Computed values

PBE+D3(BJ) gives bismuth on the calcium site (BiCa) in orthorhombic calcium hydride (1 of 8 replaced) (remark: doubtful: it includes the strain energy of another functional's geometry) a substitutional energy of 4.73 eV.
PW91 gives the (001) face of TaW2 (#69) (film 20.3 angstroms in thickness) a density of states N(E) averaged over approximately EF ± 0.2 eV of 0.546 states/eV per atom.
DFT (PBEsol) predicts that the (101) face of RuCuAl4 (#123) (film 10.0 angstroms in thickness) has a surface energy γ of 1.34 J/m^2.
DFT (PBE) predicts that the (110) face of face-centered cubic cobalt (film 12.4 angstroms in thickness) has a density of states N(E) averaged over approximately EF ± 0.2 eV of 1.169 states/eV per atom, a spin polarization ratio near the Fermi energy of -76.45 % and a largest local magnetic moment (spin contribution) of 1.841 μ_B.
hybrid DFT (HSE06) gives hydrogen on the oxygen site (HO) (next to 3 Ca and 3 Sr) in Sr2CaO3 (#164) (biaxially strained by -2.4% in the (0001) plane ({111} in cubic notation), substituted fraction 1/12) (remark: doubtful) a net spin magnetic moment per cell of 0.500 μ_B and a largest local magnetic moment (spin contribution) of 0.026 μ_B.
hybrid DFT (HSE06) gives the (11-20) surface of Al2NP (P3m1) (7.0 Å film) an ionization potential (IP) of 5.76 eV.
hybrid DFT (HSE06) predicts that Hf2ZrTiO8 (#111) has a computed band gap of 5.14 eV.
DFT (r2SCAN) gives sodium on the hafnium site (NaHf) in HfMoC2 (#164) (1 of 9 replaced) a substitutional energy of 3.63 eV.